r2SCAN, from the optical spectrum gives Zn8BN (space group P3m1) a free-carrier plasma frequency ω_p of 6.35 eV.
r2SCAN, from the optical spectrum predicts that Sr3CaTl2N2 (space group Amm2) (wavelength: 830, thickness: 10) has a free-carrier plasma frequency ω_p of 2.76 eV.
r2SCAN+rVV10, from the optical spectrum predicts that anti-CdI2-type silver oxide has a free-carrier plasma frequency ω_p of 4.60 eV.
PBEsol, from the optical spectrum predicts that Au₇Rb₃ (space group Cmmm, No. 65) (wavelength: 633, thickness: 10) has a free-carrier plasma frequency ω_p of 3.54 eV.
r2SCAN+D4, from the optical spectrum gives ZrHg₄Cl₅ (space group Cmmm, No. 65) a free-carrier plasma frequency ω_p of 3.80 eV.
r2SCAN+rVV10, from the optical spectrum gives Li2InSn (space group P4/mmm) a free-carrier plasma frequency ω_p of 8.25 eV.
r2SCAN, from the optical spectrum predicts that Be₄ScB (space group P6/mmm, No. 191) has a free-carrier plasma frequency ω_p of 3.03 eV.
r2SCAN, from the optical spectrum gives Ru₂MgY₂ (space group Immm, No. 71) a free-carrier plasma frequency ω_p of 3.57 eV.
r2SCAN, from the optical spectrum predicts that Ga₉Au (space group R32, No. 155) has a free-carrier plasma frequency ω_p of 6.16 eV.
r2SCAN, from the optical spectrum predicts that RhTaP (space group Pnma, No. 62) has a free-carrier plasma frequency ω_p of 3.20 eV.
r2SCAN, from the optical spectrum predicts that KPd2Sb2 (space group I4/mmm) has a free-carrier plasma frequency ω_p of 4.22 eV.
r2SCAN, from the optical spectrum predicts that ZnPdSr (space group Pnma, No. 62) has a free-carrier plasma frequency ω_p of 4.28 eV.